Crystal, Space group, Case, Theory, Remark, Result
CaNiN (calcium nickel nitride), "P4₂/mmc, No. 131", "cobalt dopant on a nickel site (Co_Ni), 1 in 8", r²SCAN, -, lattice parameter along the a axis 3.531 Å; c lattice constant 7.027 Å; mean distance between the dopant and its 2 nearest neighbours 1.750 Å; change in average atomic volume 0.237 %
intermetallic BaPd₅Au₇, "C2, No. 5", "neutral gold vacancy (V_Au) (next to 8 Au, 1 Ba and 5 Pd), 26-atom cell", PBEsol, -, "near-Fermi-level density of states (DOS, window half-width ≈ 0.4 eV) 0.525 states/eV per atom"
intermetallic BaIr₂Sn₂, -, "(010)-oriented film, about 12 Å thick (on the ordered crystal's own axes)", r²SCAN, -, "near-Fermi-level density of states (DOS, window half-width ≈ 0.2 eV) 0.490 states/eV per atom"
χ-WCo₃, -, "germanium dopant on a tungsten site (Ge_W), 1 in 6", PBEsol+DMFT, -, largest paramagnetic-state d-shell local moment at long times 0.232 μB; largest equal-time local magnetic moment of any d shell 1.456 μB
A-type Y₂O₃, "P-3m1, No. 164", "(10-11) surface plane, 11.1 Å film", r2SCAN+D3(BJ), -, ionization energy 1.85 eV
Mg₃Ni₄P₄ (magnesium nickel phosphide), "C2/m, No. 12", "neutral nickel-on-magnesium antisite defect (Ni_Mg) (6-fold site), 33-atom cell", LDA, -, "near-Fermi-level density of states (DOS, window half-width ≈ 0.4 eV) 0.446 states/eV per atom"
B2 PdCu, "Pm-3m, No. 221", "beryllium dopant on a copper site (Be_Cu), 1 in 16", rMS-RPBEl, -, "near-Fermi-level density of states (DOS, window half-width ≈ 0.4 eV) 0.911 states/eV per atom"
intermetallic Zr₃TaW₈, "P3m1, No. 156", -, r²SCAN, -, bulk modulus B 232 GPa
MnPdNi6, P-6m2, -, PBEsol, -, average volume per atom 11.3 Å3/atom
MnIn2GeO6, R3, "Ga substituting for Mn, 1 in 4", r²SCAN, -, substitution energy 1.28 eV
δ′-NbN, -, -, PBEsol, -, "near-Fermi-level density of states (DOS, window half-width ≈ 0.4 eV) 0.215 states/eV per atom"
HfMoAs (hafnium molybdenum arsenide), "P31m, No. 157", "neutral hydrogen interstitial (Hᵢ), 27-atom cell", HSE06, -, "near-Fermi-level density of states (DOS, window half-width ≈ 0.4 eV) 0.239 states/eV per atom"
TiGe₂ (titanium germanide), -, "(0001)-oriented film, about 11 Å thick", PBEsol, -, "near-Fermi-level density of states (DOS, window half-width ≈ 0.2 eV) 0.604 states/eV per atom"
ilmenite-type ZnSiO₃, -, "germanium dopant on a silicon site (Ge_Si), 7.14% Ge", PBEsol, doubtful: the cell isn't fully relaxed, calculated widest DOS gap near the Fermi level EF 3.747 eV; calculated HOMO-LUMO energy gap ΔEHL 3.747 eV
intermetallic Mg₃Au₁₂In, "P4/mmm, No. 123", "lithium dopant on a gold site (Li_Au) (site 4 of 5), 1 in 24", r2SCAN+D3(BJ)-ATM, -, "near-Fermi-level density of states (DOS, window half-width ≈ 0.4 eV) 0.299 states/eV per atom"
ordered Hg₀.₇₅Cd₀.₂₅Se₀.₂₅S₀.₂₅Te₀.₅, "Pm, No. 6", -, r²SCAN, -, average distance between Se and its 4 nearest neighbours 2.715 Å; average distance between S and its 4 nearest neighbours 2.618 Å
intermetallic TaZn₈, "I4/mmm, No. 139", "(100) surface plane, 8.2 Å film", HSE06, -, calculated bandgap 0.00 eV
BaPd₂P₄ (barium palladium phosphide), "I4/mmm, No. 139", "(100) surface plane, 10.2 Å film", r2SCAN+rVV10, -, "near-Fermi-level density of states (DOS, window half-width ≈ 0.2 eV) 0.202 states/eV per atom"
Sn3GeTe4, Amm2, -, vdW-DF, -, calculated bandgap 0.25 eV
ScPdP (scandium palladium phosphide), "P-62m, No. 189", -, PET-OMAD-S (machine-learned potential), -, bulk modulus B 136 GPa
SrAuP (strontium gold phosphide), "I4₁md, No. 109", "(100) surface plane, 4.3 Å film", r²SCAN, -, ionization energy 2.03 eV
Hf2Te3, R-3, -, r²SCAN, -, lattice parameter along the a axis 7.014 Å; c lattice constant 19.80 Å
HfWTi₂O₈ (hafnium tungsten titanium oxide), "P-4m2, No. 115", "niobium dopant on a tungsten site (Nb_W), 1 in 4", r2SCAN+SOC, -, "near-Fermi-level density of states (DOS, window half-width ≈ 0.4 eV) 0.294 states/eV per atom"
ordered Si₀.₅Sn₀.₅, "P-3m1, No. 164", "(10-10) surface plane, 11.0 Å film, hydrogen-capped", HSE06, -, calculated bandgap 1.35 eV